At the r2SCAN on HSE06 geometries level, a complex of carbon replacing oxygen and titanium replacing hafnium (CO–TiHf) in ordered Hf0.5Zr0.5O2 in Pc, No. 7 (polar orthorhombic phase, Hf and Zr in alternate (001) planes, charge +1, spin 1/2, on the O site with 2 Hf and 1 Zr at a mean 2.11 Å, about C1 symmetry, nucleus: Ti with 6 O at 1.96 to 2.33 Å and 1 C at 2.02 Å, part of the defect, 2.02 Å from the atom with the most spin) (remark: this charge is never the stable one) shows a spin-up minus spin-down electron count in the atom's Voronoi cell of -0.034 electrons.

According to hybrid DFT (HSE06), a complex of phosphorus on the indium site and a missing indium atom (PIn–VIn) in zinc blende InP in F-43m, No. 216 (charge 0, spin 1/2, about Cs symmetry, nucleus: P with 4 In at 2.56 to 2.57 Å, 4.06 Å from the atom with the most spin) (remark: a lower, rearranged state exists) has a spin-up minus spin-down electron count in the atom's Voronoi cell of 0.038 electrons, a s-orbital spin population in the atom's PAW sphere of 0.002 electrons and a spin-up minus spin-down p occupation in the atom's PAW sphere of 0.022 electrons.

At the DD-PBE0 on HSE06 geometries level, a complex of silicon replacing gallium and the hydrogen interstitial (Si(Ga)–H(i)) in cubic GaAs (charge +1, spin 1/2, about C3v symmetry, nucleus: Ga with 4 As at 2.44 to 2.46 Å, 6.8 Å from the atom with the most spin, mean of 3 alike) (remark: this charge is never the stable one) shows a spin-up minus spin-down electron count in the atom's Voronoi cell of 0.008 electrons.

According to r2SCAN on HSE06 geometries, Ti on Hf's site next to interstitial H in HfO2 in Pca21 (charge -3, spin 1, about C1 symmetry, nucleus: Hf with 7 O at 2.06 to 2.23 Å, 3.37 Å from the atom with the most spin) (remark: the electron may be partly the host's own) has a spin-up minus spin-down electron count in the atom's Voronoi cell of 0.014 electrons.

At the DD-PBE0 on HSE06 geometries level, a complex of carbon replacing aluminum and zinc replacing aluminum (CAl–ZnAl) in alpha-Al2O3 in R-3c, No. 167 (charge -1, spin 1/2, about C1 symmetry, nucleus: Al with 6 O at 1.75 to 2.12 Å, 3.09 Å from the atom with the most spin) shows a spin-up minus spin-down electron count in the atom's Voronoi cell of 0.007 electrons.

According to r2SCAN on HSE06 geometries, a complex of vanadium replacing silicon and a missing silicon atom in 4H-SiC (4H polytype, charge -1, spin 1, on the hexagonal site of Si and the quasi-cubic site of Si, about Cs symmetry, nucleus: Si with 4 C at 1.83 to 1.90 Å, 3.7 Å from the atom with the most spin, mean of 2 alike) has a spin-up minus spin-down electron count in the atom's Voronoi cell of 0.001 electrons.

At the PBEsol on HSE06 geometries level, titanium replacing zirconium (TiZr) in monoclinic ZrO2 (charge -1, spin 1/2, about C1 symmetry, nucleus: Ti with 7 O at 2.03 to 2.34 Å, part of the defect and with the most spin) shows a spin-up minus spin-down electron count in the atom's Voronoi cell of 0.788 electrons.

At the r2SCAN on HSE06 geometries level, a complex of boron replacing silicon and titanium replacing hafnium (BSi–TiHf) in hafnon (HfSiO4) (charge 0, spin 1/2, about Cs symmetry, nucleus: Ti with 8 O at 1.98 to 2.28 Å, part of the defect, 2.03 Å from the atom with the most spin) (remark: a lower, rearranged state exists) shows a spin-up minus spin-down electron count in the atom's Voronoi cell of -0.038 electrons.

At the PBEsol on HSE06 geometries level, interstitial Fe in diamond-cubic Ge in Fd-3m (at the measured lattice, charge +1, spin 3/2, about C3v symmetry, nucleus: Ge with 4 Ge at 2.45 to 2.52 Å and 1 Fe at 2.52 Å, 2.52 Å from the atom with the most spin, mean of 3 alike) shows a spin-up minus spin-down electron count in the atom's Voronoi cell of 0.034 electrons.

According to PBEsol on HSE06 geometries, C on N's site next to Ti on Al's site in wurtzite AlN in P63mc (charge +1, spin 1/2, about C3v symmetry, nucleus: Al with 4 N at 1.89 to 1.90 Å, 4.32 Å from the atom with the most spin, mean of 6 alike) has a spin-up minus spin-down electron count in the atom's Voronoi cell of 0.002 electrons.

At the hybrid DFT (HSE06) level, a complex of substitutional sulfur and substitutional tin (SSi–SnSi) in diamond cubic Si (charge +1, spin 1/2, about C3v symmetry, nucleus: Sn with 3 Si at 2.53 Å and 1 S at 2.65 Å, part of the defect, 4.03 Å from the atom with the most spin) (remark: probably depends on the cell's size) shows a spin-up minus spin-down electron count in the atom's Voronoi cell of 0.067 electrons, a s-orbital spin population in the atom's PAW sphere of 0.002 electrons and a spin-up minus spin-down p occupation in the atom's PAW sphere of 0.032 electrons.

According to r2SCAN on HSE06 geometries, manganese replacing tin (MnSn) in rutile SnO2 in P42/mnm, No. 136 (charge 0, spin 3/2, about D2h symmetry, nucleus: Sn with 6 O at 2.06 to 2.09 Å, 3.69 Å from the atom with the most spin, mean of 4 alike) has a spin-up minus spin-down electron count in the atom's Voronoi cell of 0.002 electrons.